r²SCAN predicts that tetragonal Ca1 Si2 Y2 in P4/mbm has a ρλ along the worst axis of 43.6 ×10⁻¹⁶ Ω m².